Simulation summary

crystal, symmetry, theory, result
Nd5Ir2, "C2/c, #15", DFT (r2SCAN), average Bader charge of Nd 0.99 e; average Bader charge of Ir -2.48 e
Rh3PdIn4, "R-3m, #166", DFT (r2SCAN), nearest-neighbour Rh–In distance 2.77 Å; nearest-neighbour Pd–In distance 2.80 Å
CrPoBr, P3m1, r2SCAN+rVV10, V/N 27.8 A^3/atom
CdI2-type nickel dioxide, -, r2SCAN+U+rVV10, 3d-projected electron count per Ni site in the occupied bands 7.9; occupied Ni 3d band center relative to the valence band maximum -3.60 eV; 2p-projected electron count per O site in the occupied bands 4.7; occupied O 2p band center relative to the valence band maximum -3.03 eV
Rh4Cu3Sb, "I4/mmm, #139", DFT (r2SCAN), interband contribution to ε2 at 3 eV 14; interband contribution to ε2 at 5 eV 5.6
Ir2ZrAl, "P4/mmm, #123", DFT (r2SCAN), lightness (L*) 73; a* coordinate in CIELAB color space -1; b* -3; C* value in CIELAB color space 3
Mn2WSi, "P4/mmm, #123", DFT (r2SCAN), density of states at the Fermi level with spin-orbit coupling 0.24 per eV per atom; cohesive energy Ec including the spin-orbit interaction 4.74 eV atom⁻¹
TbPd2Ga, "Pnma, #62", DFT (r2SCAN), electric field gradient (EFG) Vzz at palladium nuclei -6.33 ×10²¹ V/m²; palladium electric field gradient (EFG) asymmetry parameter 0.75; magnitude of the Pd quadrupole coupling constant 101 MHz; highest Pd NQR frequency 27.8 MHz; electric field gradient (EFG) Vzz at gallium nuclei 4.98 ×10²¹ V/m²; gallium electric field gradient (EFG) asymmetry parameter 0.11
Zr2GeTe, R3m, DFT (r2SCAN), C_abs/V of a small sphere in water (400–700 nm) 14 μm²/μm³; C_abs/V of a small sphere in water (700–1350 nm) 5.7 μm²/μm³
CaCd2Br6, C2/m, r2SCAN+rVV10, electron band mass 0.36 m_e
CoPd5Se12, "C2/m, #12", r2SCAN+rVV10, V/N 20.5 A^3/atom
MgAu5, "C2/m, #12", DFT (r2SCAN), interband contribution to ε2 at 0.5 eV 89; interband contribution to ε2 at 0.75 eV 44; interband contribution to ε2 at 1 eV 22; interband contribution to ε2 at 1.25 eV 12; interband contribution to ε2 at 1.5 eV 7.9; interband contribution to ε2 at 2 eV 5.3
PdPt2Ga6, "P-3m1, #164", DFT (r2SCAN), average Bader charge of Pd -0.98 e; average Bader charge of Pt -1.39 e; average Bader charge of Ga 0.63 e
Ag2SnSbS4, "Pmn2_1, #31", r2SCAN+rVV10, 4d-projected electron count per Ag site in the occupied bands 9.8; occupied Ag 4d band center relative to the Fermi level -3.48 eV; 5s-projected electron count per Sn site in the occupied bands 1.7; occupied Sn 5s band center relative to the Fermi level -6.17 eV; 5p-projected electron count per Sn site in the occupied bands 1.8; 5s-projected electron count per Sb site in the occupied bands 1.8
MnCo5Zn2, I4/mmm, DFT (r2SCAN), V/N 11.7 A^3/atom
Sr2Ag4Ga3Ge, "P-4m2, #115", DFT (r2SCAN), lightness (L*) 87; a* coordinate in CIELAB color space 0.00; b* 5; C* value in CIELAB color space 5
Ba3Fe2AlO9, P-3m1, hybrid DFT (HSE06), max. abs. magnetic moment per Fe atom (within atomic spheres) 3.52 Bohr magnetons; max. abs. magnetic moment per O atom (within atomic spheres) 0.13 Bohr magnetons
BaYCuTeS2, Cmcm, r2SCAN+rVV10 shifted to the HSE06 gap, "n(0) 2.52; high-frequency dielectric constant ε∞ 6.33; refractive index n (λ = 589 nm) 2.73; long-wavelength Δn 0.082; optical anisotropy Δn (589 nm) 0.103; E_onset (direct absorption, α = 1/μm) 2.42 eV"
YRh2Ge2, "P4/nmm, #129", DFT (r2SCAN), mean Bader atomic volume of yttrium 15.4 Å³; mean Bader atomic volume of rhodium 20.0 Å³; mean Bader atomic volume of germanium 16.1 Å³
BiSbO3, "Pnnm, #58", r2SCAN+rVV10, K0 36 GPa
Li2La3AmSb2O12, "P1, #1", DFT (r2SCAN), mean Bader atomic volume of lithium 3.1 Å³; mean Bader atomic volume of lanthanum 17.9 Å³; mean Bader atomic volume of americium 17.5 Å³; mean Bader atomic volume of antimony 8.6 Å³; mean Bader atomic volume of oxygen 13.4 Å³
PuOs3B2, "P6/mmm, #191", DFT (r2SCAN), V/N 13.3 A^3/atom
cubic Hf3N4, I-43d, DFT (r2SCAN), 5d-projected electron count per Hf site in the occupied bands 2.0; occupied Hf 5d band center relative to the valence band maximum -3.78 eV; 2p-projected electron count per N site in the occupied bands 4.2; occupied N 2p band center relative to the valence band maximum -3.23 eV
strontium yttrium niobate, "P2_1/c, #14", r2SCAN shifted to the HSE06 gap, index of refraction at 589 nm for light polarized 46° from the c-axis 2.04; index of refraction along b at a wavelength of 589 nm 2.05; refractive index at 589 nm for light polarized at 11° to a 2.05